{"compound": "ordered Hf0.5Ti0.5TaB2", "space_group": "Pmm2", "method": "DFT (r2SCAN)", "hafnium 5d occupation number per atom": 3.0, "occupied Hf 5d band centre relative to EF [eV]": -2.49, "titanium 3d occupation number per atom": 2.8, "occupied Ti 3d band centre relative to EF [eV]": -1.68, "tantalum 5d occupation number per atom": 3.9, "occupied Ta 5d band centre relative to EF [eV]": -3.08}
{"compound": "InGa2N3", "space_group": "Cc", "method": "DFT (r2SCAN)", "indium 5s occupation number per atom": 0.8, "barycentre of the filled part of the In 5s band referenced to the valence band edge Ev [eV]": -5.65, "indium 5p occupation number per atom": 1.0, "barycentre of the filled part of the In 5p band referenced to the valence band edge Ev [eV]": -2.97, "gallium 4s occupation number per atom": 0.8, "barycentre of the filled part of the Ga 4s band referenced to the valence band edge Ev [eV]": -7.26}